formula, space group, theory, E_form [eV atom⁻¹]
tetragonal MnBe2P2, P42/nmc, DFT-r2SCAN, -0.39